formula & case & functional & remark & result \\
\hline
α-cristobalite SiO$_2$(101) with single silanols (one OH per surface Si) at 4.9 per nm² & reaction O-H* + O-ZrCl3* → (O)2ZrCl2* + HCl (later ligand exchange; following O-H* + ZrCl4 → O-ZrCl3* + HCl; the grafted Zr is bonded to one O and one OH of the surface), 1.63 nm² supercell & r²SCAN+rVV10 & - & d(H–Cl) at the TS (bond formed) 1.43 Å; d(Zr–O) at the TS (bond formed) 2.07 Å; TS bond length of the O–H bond that is cleaved 1.37 Å; TS bond length of the Zr–Cl bond that is cleaved 2.84 Å; minimum possible magnitude of the imaginary frequency at the saddle point 295 cm^-1 \\
monoclinic HfO$_2$($\bar{1}$11) hydroxylated to 2.3 bridged and 2.3 terminal OH groups/nm² & surface Hf atom (bonded to 6 O, and to Cl of the adsorbate; 1.5 Å below the adsorbate-free surface's top heavy atom) beside intact adsorbed SiCl2, adsorption density 0.76 nm⁻² & r²SCAN ΔSCF on r²SCAN+rVV10 geometries & its lab check passed, but had no case like this; its calibration, in a metal, may not carry over; at best metastable, as a reacted form is lower; less sure, as electrons probably drifted into a level that the hole pulls down; less sure for a transition metal in a compound & Hf 4f7/2 BE (vs. E$_{vac}$ of the adsorbate-free surface, one-point calibration to experiment) 21.56 eV \\